Compound	Space group	System	Functional	Remark	Result
NaZn4As3	R-3m	-	r²SCAN + spin-orbit coupling	The undoped crystal's own electrons and holes change the coefficient by 10 μV/K or more up to 10¹⁹ per cm³ at 600 K and up to 10²⁰ at 900 K, and the second set's often at heavier doping and lower temperature too. Those values, of which some even have their sign reversed, hang on the gap, and on giving electrons and holes the same relaxation time. r2SCAN usually makes a gap too narrow. HSE06 gives these bands a gap of 0.66 eV	σ/τ (undoped, 300 K) 0.0074 ×10¹⁸ per Ω m s; σ/τ (undoped, 600 K) 0.41 ×10¹⁸ per Ω m s; σ/τ (undoped, 900 K) 2.1 ×10¹⁸ per Ω m s
Sr2Nb2O7	Cmcm	conduction electrons	HSE06 + spin-orbit coupling	-	thermoelectric power (TEP) at 300 K with doping of 1e+18 per cubic centimetre -476 μV/K; thermoelectric power (TEP) at 300 K with doping of 1e+19 per cubic centimetre -282 μV/K; thermoelectric power (TEP) at 300 K with doping of 1e+20 per cubic centimetre -115 μV/K; thermoelectric power (TEP) at 300 K with doping of 1e+21 per cubic centimetre -38 μV/K